formula	case	theory	shortest chlorine–tungsten distance, from the molecule to the surface [Å]	shortest oxygen–tungsten distance, from the molecule to the surface [Å]	shortest molybdenum–tungsten distance, from the molecule to the surface [Å]	Mo height of the precursor above the pristine layer's top heavy atom [Å]	Q_Bader(adsorbate) [e]
clean (110) facet of W	MoOCl4 adsorbed on a full inhibitor layer of (dimethylamino)trimethylsilane (bound by SiMe3(NMe2) → SiC5H14N* + ½ H2; 2.0 per nm²), less one molecule per cell,, in-plane cell area 1.48 nm²	r²SCAN+rVV10	2.51	1.97	2.61	-2.6	-2.40